First-principles data

Crystal  Case  Functional  Remark  Desorption energy (E_des) [eV]
otherwise clean GaP(001)-2×4 with mixed dimers  reaction H* → H(g) (desorption of a radical) at a surface Ga atom, a neighbouring P bears nothing, 2.36 nm² cell  r²SCAN+rVV10  not checked against measurements  1.74
otherwise bare GaSb(110)  reaction H* → H(g) (desorption of a radical) at a surface Ga atom, an adjacent Sb free of adsorbates, cell area 1.58 nm²  RPBE//r²SCAN+rVV10  not checked against measurements  1.70
otherwise H-covered 4H-SiC(0001)  reaction Cl* → Cl(g) (desorption of a radical) at a surface Si atom, a neighbouring Si bears H, 0.98 nm² cell  ωB97M-V//r²SCAN+rVV10  not checked against measurements  5.12
otherwise adsorbate-free β2(2×4) GaAs(001)  reaction H* → H(g) (desorption of a radical) at a surface Ga atom at the trench's edge, an adjacent As free of adsorbates, cell area 2.55 nm²  HSE06-D3(BJ)//r²SCAN+rVV10  not checked against measurements  1.74
H-covered 4H-SiC(000-1) with bilayer steps  reaction H* → H(g) (desorption of a radical) at a surface Si atom at a step's edge, 2.62 nm² cell  r²SCAN+rVV10  not checked against measurements  3.90
otherwise H-terminated GaN(0001)-(2×2) with N adatoms  reaction C2H5* → C2H5(g) (desorption of a radical) at a surface N adatom, H on an adjacent Ga, 1.05 nm² surface cell  RPBE//r²SCAN+rVV10  not checked against measurements  3.31
otherwise bare InP(110)  reaction Ga(CH3)2* → GaCH3* + CH3(g) (desorption of a radical) at a surface P atom, slab model with a 1.47 nm² lateral cell  RPBE//r²SCAN+rVV10  not checked against measurements; includes a rearrangement of the surface  2.10
otherwise clean GaAs(001)-c(4×4)β  reaction Cl* → Cl(g) (desorption of a radical) at a surface As atom, a neighbouring As bears nothing, the dimer is the middle one of its block, 1.28 nm² cell  r²SCAN+rVV10  not checked against measurements; the surface rearranged as it relaxed  1.94